compound & space group & system & functional & result \\
\hline
Y2CoSi2 & C2/m & - & PBEsol & magnetic moment per atom 0.00 Bohr magnetons per atom \\
AgGa2AsSe2 & I-4m2 & temperature: 600, carriers: electrons, doping: 19 & AMSET, without screening, in r2SCAN with spin-orbit coupling & AMSET-calculated electron mobility μ_e at 600 K 547 cm2/V·s; Seebeck coefficient calculated with AMSET at 600 K and an electron concentration of 10¹⁹ cm⁻³ -111 μV K⁻¹; n-type PF_max at 600 K calculated with AMSET 6.0 μW/(cm K²) \\
rhombohedral ordered ScSe0.8S0.2 & R-3m & - & r2SCAN & E_f -1.89 eV atom⁻¹ \\
tetragonal AcIn5 intermetallic & P4/mmm & - & r2SCAN & volume 28.4 Å³/atom \\